Computed values

* GeSO3 in P21/m: GGA-PBEsol mean distance from the Ge site to its 9 nearest neighbours 2.772 Å